Simulation summary

Compound & Symmetry & System & Method & Remark & ΔEf [eV] \\
\hline
Ga6AlAs7 & R3 & neutral Ga vacancy (site 1 of 2), 42-atom cell, from the pure elements & r2SCAN & doubtful & 3.73 \\
CaIn₂PbBr₆ & R3 & neutral Ca_In center (site 1 of 2), supercell size: 30 atoms, reference: pure elements & SevenNet-l3i5 (machine-learned potential) & - & -3.05 \\
CuHg₂GaSe₄ & I-42m & neutral V_Cu center, supercell size: 32 atoms, reference: pure elements & HSE06 & doubtful: it includes the strain energy of another functional's geometry & 1.38 \\
Sr₂RhPt₃Si₄ & P-4m2 & neutral V_Pt center (4-fold site), supercell size: 30 atoms, reference: pure elements & PBEsol & - & 2.87 \\
Ba₄Ag₂Ga & R-3m & neutral V_Ba center (5-fold site), supercell size: 28 atoms, reference: pure elements & HSE06 & doubtful: it includes the strain energy of another functional's geometry & 1.28 \\
Pt₅AlSi & P4/mmm & neutral Pt_Al center, supercell size: 28 atoms, reference: pure elements & PBEsol & - & 3.32 \\
MgRuCoSi & F-43m & neutral Co_Ru center, supercell size: 32 atoms, reference: pure elements & PBEsol & - & -0.07 \\
In₇N₂PAs₄ & Imm2 & neutral V_In center (site 5 of 7), supercell size: 28 atoms, reference: pure elements & r2SCAN & - & 3.83 \\
LaRhNiSnSb & P4/nmm & neutral Rh_Sn center, supercell size: 30 atoms, reference: pure elements & r2SCAN+SOC & doubtful: it includes the strain energy of another functional's geometry & 1.01 \\
TcSi & P213 & neutral Tc vacancy, 32-atom cell, Tc-rich & OFR2 & doubtful: it includes the strain energy of another functional's geometry & 2.00 \\
Ge₁₅C & P1 & neutral V_Ge center (site 2 of 15), 32-atom cell, Ge-rich growth conditions & PBEsol & - & 2.53 \\
Ba₄Au₃Al & Pmm2 & neutral V_Ba center (site 3 of 4), supercell size: 32 atoms, reference: pure elements & HSE06 & doubtful: it includes the strain energy of another functional's geometry & 1.45 \\
TaMo3Ge7Si & Pm & neutral Mo-on-Ge antisite (next to 4 Ge, 3 Mo and 1 Ta), 24-atom cell, from the pure elements & mBEEF & doubtful: it includes the strain energy of another functional's geometry & 2.06 \\
HfZrNbS₆ & - & neutral Nb_Zr center in a sheet, supercell size: 36 atoms, reference: pure elements & PBEsol & - & 1.43 \\
Rb2PdF2Cl2 & Pmm2 & neutral Cl vacancy, 28-atom cell, from the pure elements & SevenNet-0 (machine-learned potential) & - & 1.50 \\
NbSnS₂Se₂ & P-3m1 & neutral Sᵢ center, supercell size: 24 atoms, reference: pure elements & r2SCAN+D3(BJ) & - & 1.30 \\
Y₁₀In₃Te₃ & P-62m & neutral In_Y center (next to 2 In, 3 Te and 10 Y), supercell size: 32 atoms, reference: pure elements & HSE06 & doubtful: it includes the strain energy of another functional's geometry & 1.29 \\
Nb₅Au₂ & I4/mmm & neutral Au_Nb center (next to 14 Nb), 35-atom cell, Au-rich growth conditions & HSE06 & doubtful: it includes the strain energy of another functional's geometry & -0.04 \\
MgPt₂In & I4/mmm & neutral Pt_Mg center, supercell size: 32 atoms, reference: pure elements & PBEsol & - & 0.96 \\
In₃As₂Sb & P-3m1 & neutral As_In center (next to 6 As), supercell size: 24 atoms, reference: pure elements & HSE06 & doubtful: it includes the strain energy of another functional's geometry & 0.70 \\
In₆P₂As₃Sb & C2 & neutral In_As center (site 3 of 3), supercell size: 36 atoms, reference: pure elements & MACE-MPA-0+D3(BJ) (machine-learned potential) & - & 1.45 \\
Sr2OTe & P4/nmm & neutral Sr vacancy (10-fold site), 32-atom cell, from the pure elements & r2SCAN+rVV10 & - & 6.41 \\
Rb4AuBr3 & Cmmm & neutral O interstitial, 32-atom cell, from the pure elements & LDA & doubtful: it includes the strain energy of another functional's geometry & -1.68 \\
Y2Pd2Ga3 & C2/m & neutral Pd vacancy, 28-atom cell, from the pure elements & LDA & doubtful: it includes the strain energy of another functional's geometry & 2.33 \\
D019 WIr₃ & P6₃/mmc & neutral V_Ir center, 24-atom cell, Ir-rich growth conditions & r2SCAN & - & 2.45 \\
YAuO₂ & P6₃/mmc & neutral Oᵢ center, supercell size: 32 atoms, reference: pure elements & SevenNet-0+D3(BJ) (machine-learned potential) & - & -0.13 \\
Pt₇Ge & Fm-3m & neutral V_Pt center (next to 2 Ge and 10 Pt), 32-atom cell, Ge-rich growth conditions & HSE06 & doubtful: it includes the strain energy of another functional's geometry & 0.42 \\
InGa₄AlSb₆ & Pm & neutral Sb_Ga center (site 2 of 4), supercell size: 24 atoms, reference: pure elements & PBEsol & doubtful & 1.46 \\
TiMo₃Se₈ & Pmm2 & neutral Ti_Mo center (site 3 of 3), supercell size: 48 atoms, reference: pure elements & SevenNet-0 (machine-learned potential) & doubtful: it includes the strain energy of another functional's geometry & -0.82 \\
Cd₄SnGeO₈ & C2/m & neutral V_O center (next to 3 Cd and 1 Sn), supercell size: 28 atoms, reference: pure elements & r2SCAN & - & 3.33 \\
Ba₅Ga₂Sb & Fmmm & neutral V_Ga center (site 2 of 2), supercell size: 32 atoms, reference: pure elements & HSE06 & doubtful: it includes the strain energy of another functional's geometry & 1.22 \\
Mg₂LaNi₉ & R-3m & neutral V_Mg center, supercell size: 36 atoms, reference: pure elements & PBEsol & - & 2.75 \\